Simulation summary

CuInHfSe3 (Cmcm, no. 63)
functional: r2SCAN
mean Bader charge on copper atoms: 0.32 e
mean Bader charge on indium atoms: 0.71 e
mean Bader charge on hafnium atoms: 2.06 e
mean Bader charge on selenium atoms: -1.03 e

TiMoB (Cmcm)
functional: r2SCAN
mean Bader charge on titanium atoms: 1.44 e
mean Bader charge on molybdenum atoms: -0.31 e
mean Bader charge on boron atoms: -1.12 e

BaZnF4 (I4/mcm)
functional: r2SCAN
mean Bader charge on barium atoms: 1.73 e
mean Bader charge on zinc atoms: 1.49 e
mean Bader charge on fluorine atoms: -0.81 e

MgPtIn2 (Cmcm)
functional: r2SCAN
mean Bader charge on magnesium atoms: 1.57 e
mean Bader charge on platinum atoms: -1.95 e
mean Bader charge on indium atoms: 0.19 e

TmWO4Cl (P-1)
functional: r2SCAN
mean Bader charge on thulium atoms: 2.28 e
mean Bader charge on tungsten atoms: 3.01 e
mean Bader charge on oxygen atoms: -1.14 e
mean Bader charge on chlorine atoms: -0.75 e

Ba3U2NpO9 (P-3m1, no. 164)
functional: r2SCAN+U
mean Bader charge on barium atoms: 1.59 e
mean Bader charge on uranium atoms: 2.52 e
mean Bader charge on neptunium atoms: 2.45 e
mean Bader charge on oxygen atoms: -1.36 e

Y8NiSn2 (C2/m)
functional: r2SCAN
mean Bader charge on yttrium atoms: 0.94 e
mean Bader charge on nickel atoms: -2.78 e
mean Bader charge on tin atoms: -2.38 e

RbCeMgBr6 (P-31c)
functional: r2SCAN+U
mean Bader charge on rubidium atoms: 0.88 e
mean Bader charge on cerium atoms: 2.01 e
mean Bader charge on magnesium atoms: 1.72 e
mean Bader charge on bromine atoms: -0.77 e